DFT results

Calculations on As substituting for Se (next to 1 Hg and 3 Mg) in HgMg3S2Se2 (P3m1) (12.5% As) with HSE03 (remark: doubtful) yield a net spin magnetic moment per cell of 1 μ_B.

Calculations on a neutral Al vacancy (6-fold site) in Ga2Al2GeO8 (Cm) (26-atom cell) with DFT-PBE yield a net spin magnetic moment per cell of 2.998 μ_B and a largest atomic spin magnetic moment of 0.561 μ_B.

With DFT-PBEsol, we obtain for a neutral Ga-on-Cr antisite in CrGaO3 (R32) (40-atom cell) a net spin magnetic moment per cell of 3 μ_B and a largest atomic spin magnetic moment of 2.701 μ_B.

With PBEsol+D3(BJ), we obtain for Bi substituting for Se in CdBeSeTe (P3m1) (1 in 9) (remark: doubtful: the moment doesn't fit the electron count, so bands are partly filled on this k-mesh) a net spin magnetic moment per cell of 0.749 μ_B and a largest atomic spin magnetic moment of 0.247 μ_B.

Calculations on a substitutional antimony impurity at the titanium site (site 1 of 2) in rhombohedral barium strontium titanium oxide BaSrTi2O6 (R3m) (1 in 6) with DFT-PBEsol (remark: doubtful) yield a net spin magnetic moment per cell of 0.198 μ_B and a largest atomic spin magnetic moment of 0.060 μ_B.

With hybrid DFT (HSE06), we obtain for a substitutional antimony impurity at the zirconium site (site 2 of 2) in orthorhombic Zr3SiO8 (Cmmm) (1 in 6) (remark: doubtful) a net spin magnetic moment per cell of 0.000 μ_B and a largest atomic spin magnetic moment of 0.000 μ_B.

Calculations on Pd substituting for Co in Mg2CoO4 (Fd-3m) (1 in 4) with DFT-PBE (remark: doubtful) yield a net spin magnetic moment per cell of 7.001 μ_B and a largest atomic spin magnetic moment of 3.030 μ_B.

With WC, we obtain for a substitutional manganese impurity at the copper site in chalcopyrite CuGaSe2 (I-42d) (under -1.6% of biaxial strain in the (001) plane, 1 in 8) (remark: doubtful: the moment doesn't fit the electron count, so bands are partly filled on this k-mesh) a net spin magnetic moment per cell of 4.187 μ_B and a largest atomic spin magnetic moment of 4.078 μ_B.

Calculations on a substitutional aluminum impurity at the tin site in cubic tin sulfide SnS2 (Fd-3m) (12.5% Al) with DFT-PBE (remark: doubtful: the moment doesn't fit the electron count, so bands are partly filled on this k-mesh) yield a net spin magnetic moment per cell of 0.552 μ_B and a largest atomic spin magnetic moment of 0.039 μ_B.

With mBJ, we obtain for a substitutional tin impurity at the bismuth site in rhombohedral scandium bismuth aluminum oxide ScBiAl2O6 (R3) (1 in 4) a net spin magnetic moment per cell of 1 μ_B and a largest atomic spin magnetic moment of 0.441 μ_B.

Calculations on a substitutional sulfur impurity at the nitrogen site in orthorhombic AgNO2 (Imm2) (1 in 8) with DFT (LDA) yield a net spin magnetic moment per cell of 1 μ_B and a largest atomic spin magnetic moment of 0.427 μ_B.

Calculations on a substitutional gallium impurity at the tin site (next to 4 S and 2 Se) in orthorhombic ordered SnS1.5Se0.5 (Ima2) (1 in 8) with r²SCAN+rVV10 (remark: doubtful) yield a net spin magnetic moment per cell of 0.332 μ_B and a largest atomic spin magnetic moment of 0.092 μ_B.

With DFT (r2SCAN), we obtain for a substitutional carbon impurity at the nitrogen site (next to 3 Si) in hexagonal ordered Sn1.5Si1.5N4 (P-6) (1 in 16) a net spin magnetic moment per cell of 0.999 μ_B and a largest atomic spin magnetic moment of 0.404 μ_B.

With DFT-PBEsol, we obtain for a neutral lutetium monovacancy in cubic lutetium nickel phosphide LuNiP (F-43m) (24-atom cell) (remark: doubtful: the moment doesn't fit the electron count, so bands are partly filled on this k-mesh) a net spin magnetic moment per cell of 1.591 μ_B and a largest atomic spin magnetic moment of 0.314 μ_B.

Calculations on Mn substituting for Li in Na2LiF3 (P-3m1) (1 in 4) with revPBE (remark: doubtful: the moment doesn't fit the electron count, so bands are partly filled on this k-mesh) yield a net spin magnetic moment per cell of 4.375 μ_B and a largest atomic spin magnetic moment of 4.062 μ_B.

Calculations on a substitutional magnesium impurity at the scandium site in zinc-blende ScN (12.5% Mg) with DFT (LDA) yield a net spin magnetic moment per cell of 0.990 μ_B and a largest atomic spin magnetic moment of 0.116 μ_B.

With DFT (r2SCAN), we obtain for a substitutional oxygen impurity at the nitrogen site in rhombohedral Li5NCl2 (R-3m) (1 in 4) (remark: doubtful) a net spin magnetic moment per cell of 0.481 μ_B and a largest atomic spin magnetic moment of 0.011 μ_B.

Calculations on a neutral sulfur monovacancy (site 1 of 3) in trigonal WMoS3Te (P3m1) (24-atom cell) with DFT-PBE yield a net spin magnetic moment per cell of 0.000 μ_B and a largest atomic spin magnetic moment of 0.000 μ_B.

Calculations on a neutral Fe vacancy in NbFeSb (F-43m) (24-atom cell) with DFT-PBE (remark: doubtful: the moment doesn't fit the electron count, so bands are partly filled on this k-mesh) yield a net spin magnetic moment per cell of 1.778 μ_B and a largest atomic spin magnetic moment of 0.162 μ_B.

With DFT-PBE, we obtain for a neutral indium monovacancy (site 1 of 3) in trigonal yttrium scandium indium nitride YSc2In3N6 (P3m1) (36-atom cell) (remark: doubtful: the moment doesn't fit the electron count, so bands are partly filled on this k-mesh) a net spin magnetic moment per cell of 1.111 μ_B and a largest atomic spin magnetic moment of 0.298 μ_B.

Calculations on a neutral lithium interstitial defect in zinc-blende AlN (32-atom cell) with DFT (r2SCAN) (remark: doubtful) yield a net spin magnetic moment per cell of 0.203 μ_B and a largest atomic spin magnetic moment of 0.002 μ_B.

With DFT (r2SCAN), we obtain for a neutral copper interstitial defect in rhombohedral CaCN2 (R-3m) (52-atom cell) a net spin magnetic moment per cell of 1 μ_B and a largest atomic spin magnetic moment of 0.039 μ_B.

Calculations on a substitutional strontium impurity at the potassium site (site 3 of 3) in rhombohedral ordered KCl0.6Br0.4 (R-3m) (20% Sr) with WC (remark: doubtful) yield a net spin magnetic moment per cell of 0.222 μ_B and a largest atomic spin magnetic moment of 0.174 μ_B.

Calculations on a neutral manganese monovacancy in rhombohedral manganese oxide MnO (R-3m) (28-atom cell) with DFT-PBE yield a net spin magnetic moment per cell of 3 μ_B and a largest atomic spin magnetic moment of 4.084 μ_B.

With DFT-PBEsol, we obtain for a neutral arsenic monovacancy in tetragonal sodium manganese arsenide NaMnAs (P4/nmm) (24-atom cell) (remark: doubtful) a net spin magnetic moment per cell of 0.007 μ_B and a largest atomic spin magnetic moment of 3.393 μ_B.

With DFT (LDA), we obtain for a neutral oxygen monovacancy in tetragonal magnesium chromium oxide MgCr2O4 (I4_1/amd) (28-atom cell) a net spin magnetic moment per cell of 0.000 μ_B and a largest atomic spin magnetic moment of 3.058 μ_B.

With rSCAN, we obtain for a substitutional boron impurity at the carbon site in zinc-blende SnC (25% B) (remark: doubtful) a net spin magnetic moment per cell of 0.312 μ_B and a largest atomic spin magnetic moment of 0.029 μ_B.

With PBE+rVV10L, we obtain for a substitutional arsenic impurity at the sulfur site in a sheet of Al4Te2SeS (1 in 4) a net spin magnetic moment per cell of 0.986 μ_B and a largest atomic spin magnetic moment of 0.200 μ_B.

With DFT-PBEsol, we obtain for Mn substituting for Cd (next to 3 S and 1 Se) in Cd2HgS2Se (P3m1) (1 in 8) a net spin magnetic moment per cell of 4.928 μ_B and a largest atomic spin magnetic moment of 4.170 μ_B.

Calculations on a neutral scandium monovacancy in thortveitite (Sc2Si2O7) (C2/m) (33-atom cell) with DFT-PBE yield a net spin magnetic moment per cell of 3 μ_B and a largest atomic spin magnetic moment of 0.474 μ_B.

With PBE+D3(BJ), we obtain for a neutral Se interstitial in W3MoSe4Te4 (Cm) (24-atom cell) (remark: doubtful: the moment doesn't fit the electron count, so bands are partly filled on this k-mesh) a net spin magnetic moment per cell of 0.573 μ_B and a largest atomic spin magnetic moment of 0.119 μ_B.

Calculations on a substitutional titanium impurity at the yttrium site in trigonal lanthanum yttrium oxide LaYO3 (P3m1) (under -1.2% of biaxial strain in the (0001) plane, 25% Ti) with WC yield a net spin magnetic moment per cell of 1 μ_B and a largest atomic spin magnetic moment of 0.320 μ_B.